First-principles data

| crystal | symmetry | case | method | remark | result | experiment |
|---|---|---|---|---|---|---|
| Sr₃SbBO₃ | #194 | - | r²SCAN | - | bulk modulus 57 GPa | - |
| platinum silicide | #140 | - | r²SCAN | - | density ρ 9.32 g/cm3; energy relative to the most stable decomposition products 277 meV/atom; cohesive energy 5.59 eV atom⁻¹; DOS at E_F 0.42 per eV per atom | PtSi (MnP type, Pnma): density = 12.394 g/cm³ (X-ray density) |
| Sc₅Ge₄ (scandium germanide) | #92 | - | r²SCAN | - | shear modulus μ 51 GPa; Young's modulus (Y) 129 GPa | - |
| EuPt₂Si₂ (europium platinum silicide) | #139 | (103) slab | RPBE | - | E_ads(C) from RPBE 3.30 eV | - |
| CsHf2P3 | P-3m1 | - | r2SCAN+rVV10 | - | net spin moment 0.00 μB/atom | - |
| La2B8O15 | P2/c | - | r²SCAN | - | shear modulus μ 124 GPa; Young's modulus (Y) 304 GPa | - |
| Sc₂HTe | #129 | - | r2SCAN+rVV10 | - | net spin moment 0.00 μB/atom | - |
| CsGaTe2 | I4/mcm | - | HSE | - | theoretical smallest direct band-gap energy E_g,dir 2.19 eV | - |
| lithium vanadyl phosphate | #2 | - | r2SCAN+U | - | largest atom-resolved magnetic moment 0.74 μB; saturation magnetisation μ_0M_s 0.00 T; energy by which FM order is favored over the best competing order -1 meV per magnetic atom | - |
| LiPrO₂ (lithium praseodymium oxide) | #14 | - | r²SCAN | 4f moments left out | net spin moment 0.00 μB/atom | - |
| LiAl2O2N | Cmc21 | - | G0W0@r2SCAN | - | theoretical smallest vertical QP gap minus fundamental QP gap (G₀W₀ without e–h interaction) 0.00 eV | - |
| L12 LaSn3 | Pm-3m | (211) surface | r²SCAN | - | vacuum work function 3.71 eV | - |
| K₂PtP₂ (potassium platinum phosphide) | #63 | - | r2SCAN+rVV10 | with spin-orbit coupling | energy relative to the most stable decomposition products 32 meV/atom | - |
| MnIn₂₃As₇TeSe₂₄ | #8 | - | r2SCAN+rVV10 | - | average volume per atom 29.3 Å³ per atom | - |
| K₂BaV₂(PO₄)₄ | #12 | - | r2SCAN+U | - | gravimetric capacity when filled with Li 75 mAh/g | - |
| (10-14) AgGa(CO₃)₂ surface | #148 | - | r2SCAN+rVV10 | - | specific surface energy 0.65 J/m^2 | - |